{"compound": "Cu2GeTe2Se", "space_group": "Imm2, no. 44", "method": "hybrid DFT (HSE06)", "Λ at κ_cum/κL = 0.5 (HSE06 phonon BTE, 300 K) [nm]": 79.5, "relative weight of four-phonon processes in the scattering of heat-conducting phonons at 300 K with the HSE06 hybrid functional [%]": 12.7}
{"compound": "elpasolite Rb2NaCrF6", "method": "hybrid DFT (HSE06)", "Λ at κ_cum/κL = 0.5 (HSE06 phonon BTE, 300 K) [nm]": 20.0, "proportion of heat-carrying phonon scattering due to 4-phonon interactions at 300 K (Peierls-Boltzmann equation, HSE06 hybrid functional) [%]": 27.7, "ΔκL/κL from natural to isotopically pure composition (HSE06, 300 K) [%]": 0.23}
{"compound": "spinel Ni2GeO4", "method": "hybrid DFT (HSE06)", "Λ at κ_cum/κL = 0.5 (HSE06 phonon BTE, 300 K) [nm]": 188.6, "proportion of heat-carrying phonon scattering due to 4-phonon interactions at 300 K (Peierls-Boltzmann equation, HSE06 hybrid functional) [%]": 3.4, "ΔκL/κL from natural to isotopically pure composition (HSE06, 300 K) [%]": 3.1}
{"compound": "Au3SnAs7", "space_group": "P21/m, no. 11", "method": "hybrid DFT (HSE06)", "Λ at κ_cum/κL = 0.5 (HSE06 phonon BTE, 300 K) [nm]": 54.6, "proportion of heat-carrying phonon scattering due to 4-phonon interactions at 300 K (Peierls-Boltzmann equation, HSE06 hybrid functional) [%]": 9.5}
{"compound": "brunogeierite (Fe2GeO4)", "method": "hybrid DFT (HSE06)", "Λ at κ_cum/κL = 0.5 (HSE06 phonon BTE, 300 K) [nm]": 40.5, "proportion of heat-carrying phonon scattering due to 4-phonon interactions at 300 K (Peierls-Boltzmann equation, HSE06 hybrid functional) [%]": 3.5}
{"compound": "CuMgP2O7", "space_group": "P-1, no. 2", "method": "hybrid DFT (HSE06)", "Λ at κ_cum/κL = 0.5 (HSE06 phonon BTE, 300 K) [nm]": 26.3, "proportion of heat-carrying phonon scattering due to 4-phonon interactions at 300 K (Peierls-Boltzmann equation, HSE06 hybrid functional) [%]": 14.8}
{"compound": "SrCrF4", "space_group": "I4/mcm, no. 140", "method": "hybrid DFT (HSE06)", "Λ at κ_cum/κL = 0.5 (HSE06 phonon BTE, 300 K) [nm]": 24.1, "proportion of heat-carrying phonon scattering due to 4-phonon interactions at 300 K (Peierls-Boltzmann equation, HSE06 hybrid functional) [%]": 11.7, "ΔκL/κL from natural to isotopically pure composition (HSE06, 300 K) [%]": 0.12}
{"compound": "MnIrO4", "space_group": "I41md, no. 109", "method": "hybrid DFT (HSE06)", "Λ at κ_cum/κL = 0.5 (HSE06 phonon BTE, 300 K) [nm]": 184.6, "proportion of heat-carrying phonon scattering due to 4-phonon interactions at 300 K (Peierls-Boltzmann equation, HSE06 hybrid functional) [%]": 2.0}
{"compound": "Cs4IrO4", "space_group": "C2/m, no. 12", "method": "hybrid DFT (HSE06)", "Λ at κ_cum/κL = 0.5 (HSE06 phonon BTE, 300 K) [nm]": 5.7, "proportion of heat-carrying phonon scattering due to 4-phonon interactions at 300 K (Peierls-Boltzmann equation, HSE06 hybrid functional) [%]": 19.0}
{"compound": "CoMnV4O12", "space_group": "C2, no. 5", "method": "hybrid DFT (HSE06)", "Λ at κ_cum/κL = 0.5 (HSE06 phonon BTE, 300 K) [nm]": 6.6, "proportion of heat-carrying phonon scattering due to 4-phonon interactions at 300 K (Peierls-Boltzmann equation, HSE06 hybrid functional) [%]": 21.1}
{"compound": "LiGd2RuO6", "space_group": "P21/c, no. 14", "method": "hybrid DFT (HSE06)", "Λ at κ_cum/κL = 0.5 (HSE06 phonon BTE, 300 K) [nm]": 33.2, "proportion of heat-carrying phonon scattering due to 4-phonon interactions at 300 K (Peierls-Boltzmann equation, HSE06 hybrid functional) [%]": 8.3}
{"compound": "Ho2CuS", "space_group": "Cmcm", "method": "hybrid DFT (HSE06)", "Λ at κ_cum/κL = 0.5 (HSE06 phonon BTE, 300 K) [nm]": 25.9, "proportion of heat-carrying phonon scattering due to 4-phonon interactions at 300 K (Peierls-Boltzmann equation, HSE06 hybrid functional) [%]": 17.2}